DFT results

At the r2SCAN+rVV10 level, a surface Ru atom (bonded to 6 Al and 4 Ru, and to N of the adsorbate; 0.2 Å above the adsorbate-free surface's top heavy atom) beside intact adsorbed NF3 on bare RuAl(110) (coverage 1.00 per nm²) (remark: at best metastable, as a reacted form is lower) shows a shortest Ru–Al bond length of 2.58 Å, a Ru-Al bond length (max) of 2.70 Å, a d_min(Ru–Ru) of 2.99 Å, a maximum Ru–Ru bond length of 3.09 Å and a r(Ru_surf–N_ads) of 2.01 Å.